[BEEF-vdW] tetragonal Sc4PtIn3(1 1 0) in P4/mmm, 4.6 Å film (remark: doubtful): density of states within about 0.2 eV of the Fermi level = 0.846 states/eV per atom